DFT results

At the r2SCAN+rVV10 level, the reaction Ru(EtCp)2 → C14H17Ru* + H* (by C-H scission, on the surface's metal atoms; Ru(EtCp)2 = bis(ethylcyclopentadienyl)ruthenium) at a full inhibitor layer of aniline (bound by aniline → C6H6N* + ½ H2; 3.9 per nm²), less one molecule per cell, on Mo(110) surface covered by half a monolayer of oxygen on triply coordinated sites in a (2×1) pattern (1.82 nm² supercell) shows a reacting C···H separation at the transition state of 1.62 Å, a reacting H···Mo separation at the transition state of 2.23 Å and a reacting C···Mo separation at the transition state of 2.40 Å. At the r2SCAN+rVV10 level, the reaction Ru(EtCp)2 → C14H17Ru* + H* (by C-H scission, on the surface's metal atoms; Ru(EtCp)2 = bis(ethylcyclopentadienyl)ruthenium) at a full inhibitor layer of (dimethylamino)trimethylsilane (bound by SiMe3(NMe2) → SiC3H9* + C2H6N*; 1.1 per nm²) on Ru(0001) + (2×2)-O_hcp at θ = 1/4 (1.76 nm² supercell) (remark: the inhibitors move aside, over an unknown barrier) shows a reacting C···H separation at the transition state of 1.40 Å, a reacting H···Ru separation at the transition state of 1.71 Å and a reacting C···Ru separation at the transition state of 2.13 Å. At the r2SCAN+rVV10 level, the reaction Ru(EtCp)2 → C14H17Ru* + H* (by C-H scission; Ru(EtCp)2 = bis(ethylcyclopentadienyl)ruthenium) at a full inhibitor layer of (dimethylamino)trimethylsilane (bound by SiMe3(NMe2) → SiC5H14N* + ½ H2; 2.0 per nm²), less one molecule per cell, on bare rhodium(111) (0.99 nm² supercell) (remark: r2SCAN+rVV10's magnetism here may be an artefact) shows a reacting C···H separation at the transition state of 1.46 Å, a reacting H···Rh separation at the transition state of 1.61 Å and a reacting C···Rh separation at the transition state of 2.03 Å. According to r2SCAN+rVV10, the reaction Mo(cht)(CO)3 → C10H7MoO3* + H* (by C-H scission, on the surface's metal atoms; Mo(cht)(CO)3 = tricarbonyl(cycloheptatriene)molybdenum) at a full inhibitor layer of bis(dimethylamino)dimethylsilane (bound by SiMe2(NMe2)2 → SiC4H12N* + C2H6N*; 1.1 per nm²), less one molecule per cell, on clean TiN (100) facet (1.78 nm² supercell) has a reacting C···H separation at the transition state of 1.57 Å, a reacting H···Ti separation at the transition state of 2.07 Å and a reacting C···Ti separation at the transition state of 2.30 Å. At the r2SCAN+rVV10 level, the reaction Ru(EtCp)2 → C14H17Ru* + H* (by C-H scission, on the surface's metal atoms; Ru(EtCp)2 = bis(ethylcyclopentadienyl)ruthenium) at a full inhibitor layer of (dimethylamino)trimethylsilane (bound by SiMe3(NMe2) → SiC5H14N* + ½ H2; 2.0 per nm²), less one molecule per cell, on bare W2N(001) isostructural with tetragonal β-Mo2N (1.46 nm² supercell) (remark: an unconfirmed saddle; its electronic state is in doubt; the slab has a lower form) shows a reacting C···H separation at the transition state of 1.48 Å, a reacting H···W separation at the transition state of 1.77 Å and a reacting C···W separation at the transition state of 2.40 Å. At the r2SCAN+rVV10 level, the reaction HfCp2Cl2 → C10H9Cl2Hf* + H* (by C-H scission; HfCp2Cl2 = dichlorobis(cyclopentadienyl)hafnium) at a full inhibitor layer of butanethiol (bound by BuSH → C4H9S* + ½ H2; 6.1 per nm²), less one molecule per cell, on bare tungsten(110) (1.48 nm² supercell) (remark: the inhibitors move aside, over an unknown barrier; the reference layer relaxed to a lower form) shows a reacting C···H separation at the transition state of 1.63 Å, a reacting H···W separation at the transition state of 1.80 Å and a reacting C···W separation at the transition state of 2.50 Å. According to r2SCAN+rVV10, the reaction Hf(NMe2)4 → C8H23HfN4* + H* (by C-H scission; Hf(NMe2)4 = tetrakis(dimethylamido)hafnium) at a full inhibitor layer of butylphosphonic acid (bound by BuPO3H2 → PC4H10O3* + ½ H2; 4.8 per nm²), less one molecule per cell, on bare platinum(111) (1.67 nm² supercell) (remark: the reference layer relaxed to a lower form) has a reacting C···H separation at the transition state of 1.39 Å, a reacting H···Pt separation at the transition state of 1.89 Å and a reacting C···Pt separation at the transition state of 3.24 Å.